Calculated properties

tetragonal BaSrZr2O6 (space group P4/mmm, No. 123) / DFT-PBEsol / density: 5.816 g cm⁻³ / average nearest-neighbor distance: 2.243 Å / cell parameter a: 4.158 Å / c lattice constant: 8.313 Å / average distance from the Zr site to its 6 nearest neighbors: 2.079 Å
TaNbCo4 (space group P-6m2) / MACE-MPA-0 (machine-learned potential) / transverse sound velocity v_t of the polycrystalline aggregate: 2.476 km s⁻¹ / Debye characteristic temperature from elastic data: 354.7 K
CrRh2Pb (space group I4/mmm) / PBEsol+DMFT / largest persistent d-electron local moment in the paramagnet: 3.730 μB / largest unscreened (instantaneous) d-shell local moment: 3.925 μB
triclinic C10H6Se2 (space group P-1, No. 2), under an applied pressure of 0.5 GPa / rVV10 / computed lowest direct bandgap: 2.112 eV
Al7As4Sb3 (space group R3) / DFT (LDA) / harmonic mean of the directional hole effective masses: 0.207 mₑ
ZnNi5 (space group Cmmm) / PBEsol+DMFT / largest persistent d-electron local moment in the paramagnet: 0.249 μB / largest unscreened (instantaneous) d-shell local moment: 1.012 μB / quasiparticle mass enhancement: 2.053
orthorhombic MgPb3Se2Te2 (space group Cmm2, No. 35) / PBEsol+U (remark: doubtful) / harmonic mean of the directional hole effective masses: 0.142 mₑ
rhombohedral ZnHfO3 (space group R-3, No. 148) / WC (remark: doubtful) / harmonic mean of the directional hole effective masses: 1.581 mₑ